DFT results

Within rev-vdW-DF2, Ta(CH3OH)(CH3O)3N adsorbed on N-terminated ε-TaN(10-11) is found to have an intramolecular Ta–N bond length of the adsorbed species of 1.90 Å.